First-principles data

Crystal  Symmetry  Functional  Result
BaLaAl2Ge  Cmcm  r²SCAN  colour CIELAB (L*) 74; colour CIELAB (a*) -2; colour CIELAB (b*) 2; colour CIELAB (C*) 3
Sr3Pd2P4  C2/m  r²SCAN  reflectance (450 nm) 37 %; reflectance (550 nm) 35 %; reflectance (633 nm) 35 %; reflectance (650 nm) 35 %
Tl4Dy3TmS8  R-3m  r2SCAN+rVV10  mean Bader basin volume (Tl) 29.1 Å³; mean Bader basin volume (Dy) 15.6 Å³; mean Bader basin volume (Tm) 14.5 Å³; mean Bader basin volume (S) 28.7 Å³
C14H18N12NiO8  P-1  r2SCAN+rVV10  electron density of states mass 5.3 m_e; effective density of conduction states at 300 K 3.1e+20 per cm³; distance to the next conduction band of its spin 0.18 eV; distance to the conduction bottom of the other spin 0.01 eV; hole density of states mass 11 m_e; effective density of valence states at 300 K 8.9e+20 per cm³
Ca4Sn3GeN8  R-3m  r²SCAN  distance to the next valence band 0.02 eV
Ba2ZnZrS5  Cmc21  r²SCAN  r2SCAN gap without the coupling 1.24 eV
Mg8Ir2Cu  C2/m  r²SCAN  states at the Fermi level per eV per atom of its element (Ir 5d) 0.36; states at the Fermi level per eV per atom of its element (Cu 3d) 0.051
HfZr2NbO  P4/mmm  r²SCAN  states at the Fermi level 0.55 per eV per atom
Ba3Sr6Ir  Cmcm  r²SCAN  mean Bader charge (Ba) 0.49 e; mean Bader charge (Sr) 0.24 e; mean Bader charge (Ir) -2.93 e
SrMgPt  P-62m  r²SCAN  mean Bader basin volume (Sr) 19.1 Å³; mean Bader basin volume (Mg) 9.1 Å³; mean Bader basin volume (Pt) 43.7 Å³
Au6Zn2Al  C2/m  r²SCAN  elastic constant (C44) 27.9 GPa; elastic constant (C55) 30.5 GPa; elastic constant (C66) 43.1 GPa; elastic constant (C15) -5.6 GPa; elastic constant (C25) -6.7 GPa; elastic constant (C35) 9.6 GPa
ReAl6  Cmcm  r²SCAN  nearest neighbours (Al–Al) 2.51 Å; nearest neighbours (Re–Al) 2.52 Å
Hf3RhPd2Ga3  P-6  r²SCAN  resistivity times mean free path along worst axis 349 ×10⁻¹⁶ Ω m²
La5PdSn2  Pbam  r²SCAN  calculated band gap 0.0 eV
Na5TcO4F2  Amm2  r²SCAN  volume 14 Å³ per atom
Ta2GaC  R3m  r²SCAN  absorption of a small sphere in water (400 to 700 nm) 13 μm²/μm³; absorption of a small sphere in water (700 to 1350 nm) 5.1 μm²/μm³
Ni2RhGe  Fmmm  r²SCAN  mean Bader basin volume (Ni) 10.8 Å³; mean Bader basin volume (Rh) 14.8 Å³; mean Bader basin volume (Ge) 12.2 Å³
Ag6AuSb  P-1  r²SCAN  resistivity times mean free path along worst axis 22.5 ×10⁻¹⁶ Ω m²
Lu2Ta2O7  Fd-3m  r²SCAN  quadrupole coupling size (Ta) 1937 MHz; highest NQR line (Ta) 415 MHz
InAlSe2  P-1  r2SCAN+rVV10  density 4.65 g/cm³
YHf5N6  C2/m  r²SCAN  bulk modulus 261 GPa
CoIrAl2  P4/mmm  r²SCAN  plasma frequency 4.18 eV; rms Fermi velocity 6.60 ×10⁵ m/s; resistivity times mean free path 19.2 ×10⁻¹⁶ Ω m²; lowest plasma frequency 3.46 eV; highest plasma frequency 4.49 eV; resistivity times mean free path along best axis 15.9 ×10⁻¹⁶ Ω m²
MnFe2SnN  P4/mmm  r²SCAN  states at the Fermi level 0.42 per eV per atom
Zr2Zn2InGa  P-6m2  r²SCAN  wavelength (dip in reflectance) 480 nm; reflectance (dip in reflectance) 43 %